[PBEsol] PbSn in Pmma, (100)-oriented surface, 4.7 Å film: density of states within about 0.2 eV of the Fermi level = 0.876 states/eV per atom
[r²SCAN] BaNiS2 in P4/nmm, (100) surface, 4.4 Å film: density of states within about 0.2 eV of the Fermi level = 0.515 states/eV per atom
[LDA] beta-Hg, (100)-oriented surface, 13.3 Å film: density of states within about 0.2 eV of the Fermi level = 0.195 states/eV per atom
[PBEsol] TiGa3, (100) surface slab, about 8 Å thick, with Al for the outermost Ga: density of states within about 0.2 eV of the Fermi level = 0.739 states/eV per atom
[PBEsol] AgCu2 in P-3m1, (11-20)-oriented surface, 5.4 Å film: density of states within about 0.2 eV of the Fermi level = 0.412 states/eV per atom
[r²SCAN] YAuPb in F-43m, (110)-oriented surface, 7.1 Å film: density of states within about 0.2 eV of the Fermi level = 0.854 states/eV per atom
[PBE] MoP2 in Cmc2_1, (010)-oriented surface, 16.8 Å film: density of states within about 0.2 eV of the Fermi level = 0.247 states/eV per atom
[LDA] HfTiGe2Si2 in F222: density of states within about 0.2 eV of the Fermi level = 0.342 states/eV per atom